Sc₂ZrSnC in P4/mmm
functional: DFT-r2SCAN
R(450 nm): 44 %
R(550 nm): 42 %
R(633 nm): 47 %
R(650 nm): 48 %

SrRu₂Al₂B in P4/mmm
functional: DFT-r2SCAN
R(450 nm): 39 %
R(550 nm): 34 %
R(633 nm): 37 %
R(650 nm): 37 %

Ti₂CoGa₃ in P6₃/mmc
functional: DFT-r2SCAN
R(450 nm): 49 %
R(550 nm): 53 %
R(633 nm): 54 %
R(650 nm): 53 %

Sr₂AuZnSn₂ in P6̄m2
functional: DFT-r2SCAN
R(450 nm): 44 %
R(550 nm): 56 %
R(633 nm): 44 %
R(650 nm): 47 %

CaAuSi₂ in P2₁/m
functional: DFT-r2SCAN
R(450 nm): 50 %
R(550 nm): 49 %
R(633 nm): 48 %
R(650 nm): 48 %

EuPdPt in Imma
functional: DFT-r2SCAN
R(450 nm): 54 %
R(550 nm): 59 %
R(633 nm): 58 %
R(650 nm): 58 %

LaCu2ZnAl in I-4m2
functional: DFT-r2SCAN
R(450 nm): 53 %
R(550 nm): 58 %
R(633 nm): 57 %
R(650 nm): 57 %

MoNiIr₂ in I4/mmm
functional: DFT-r2SCAN
R(450 nm): 67 %
R(550 nm): 62 %
R(633 nm): 60 %
R(650 nm): 60 %

Y3Sb2As in I4/mmm
functional: r2SCAN+rVV10
R(450 nm): 37 %
R(550 nm): 38 %
R(633 nm): 38 %
R(650 nm): 38 %

Sc₄Ag₃Au₂ in P3̄m1
functional: DFT-r2SCAN
R(450 nm): 38 %
R(550 nm): 42 %
R(633 nm): 58 %
R(650 nm): 59 %

MgZr2Co2 in P4/mbm
functional: DFT-r2SCAN
R(450 nm): 51 %
R(550 nm): 54 %
R(633 nm): 55 %
R(650 nm): 55 %

La₃Au₇Si₄ in C2/m
functional: DFT-r2SCAN
R(450 nm): 53 %
R(550 nm): 55 %
R(633 nm): 56 %
R(650 nm): 57 %

Sc₂RhAg in P4/mmm
functional: DFT-r2SCAN
R(450 nm): 35 %
R(550 nm): 33 %
R(633 nm): 48 %
R(650 nm): 51 %

MoRh₂Pt₄ in C2/m
functional: DFT-r2SCAN
R(450 nm): 73 %
R(550 nm): 75 %
R(633 nm): 75 %
R(650 nm): 75 %

Ag₄Zn₅Ga in P4/mmm
functional: DFT-r2SCAN
R(450 nm): 80 %
R(550 nm): 84 %
R(633 nm): 85 %
R(650 nm): 85 %

SrMnFeC₂ in I4̄m2
functional: DFT-r2SCAN
R(450 nm): 34 %
R(550 nm): 43 %
R(633 nm): 44 %
R(650 nm): 44 %

AgAu₂GaTe₄ in I4̄2m
functional: r2SCAN+rVV10
R(450 nm): 23 %
R(550 nm): 18 %
R(633 nm): 13 %
R(650 nm): 13 %

ScZr₃C₂S₂ in P3m1
functional: DFT-r2SCAN
R(450 nm): 40 %
R(550 nm): 37 %
R(633 nm): 39 %
R(650 nm): 41 %

CaPd₂Ga in P6₃/mmc
functional: DFT-r2SCAN
R(450 nm): 48 %
R(550 nm): 46 %
R(633 nm): 60 %
R(650 nm): 63 %

Zr6C4P in Cmcm
functional: DFT-r2SCAN
R(450 nm): 43 %
R(550 nm): 44 %
R(633 nm): 44 %
R(650 nm): 45 %

RhPdZn₆ in P4/mmm
functional: DFT-r2SCAN
R(450 nm): 42 %
R(550 nm): 43 %
R(633 nm): 70 %
R(650 nm): 74 %

La3Mg3Ru2 in C2/m
functional: DFT-r2SCAN
R(450 nm): 51 %
R(550 nm): 55 %
R(633 nm): 54 %
R(650 nm): 54 %

InBi2 in P21/m
functional: r2SCAN+rVV10
R(450 nm): 64 %
R(550 nm): 67 %
R(633 nm): 67 %
R(650 nm): 66 %

Sr₂Pt₄Ge₃As in P4̄m2
functional: DFT-r2SCAN
R(450 nm): 44 %
R(550 nm): 54 %
R(633 nm): 63 %
R(650 nm): 64 %

Sc₆GeAs₂Se₃ in C2/m
functional: DFT-r2SCAN
R(450 nm): 34 %
R(550 nm): 36 %
R(633 nm): 36 %
R(650 nm): 36 %

aurostibite (AuSb₂)
functional: DFT-r2SCAN
R(450 nm): 65 %
R(550 nm): 62 %
R(633 nm): 63 %
R(650 nm): 63 %

PdTe₂Se₄ in Cmmm
functional: r2SCAN+rVV10
R(450 nm): 71 %
R(550 nm): 73 %
R(633 nm): 77 %
R(650 nm): 77 %

Sr₂Cu₃GaAl₄ in P4̄m2
functional: DFT-r2SCAN
R(450 nm): 50 %
R(550 nm): 66 %
R(633 nm): 63 %
R(650 nm): 62 %

Zr₂IrSi in Amm2
functional: DFT-r2SCAN
R(450 nm): 49 %
R(550 nm): 58 %
R(633 nm): 62 %
R(650 nm): 62 %

Ba₆PdPt₂ in P3̄1m
functional: r2SCAN+rVV10
R(450 nm): 24 %
R(550 nm): 40 %
R(633 nm): 44 %
R(650 nm): 45 %

DyPd₂Ga in Pnma
functional: DFT-r2SCAN
R(450 nm): 49 %
R(550 nm): 51 %
R(633 nm): 55 %
R(650 nm): 55 %

Hf₄Ir₇Ge₆ in Im3̄m
functional: DFT-r2SCAN
R(450 nm): 54 %
R(550 nm): 48 %
R(633 nm): 47 %
R(650 nm): 47 %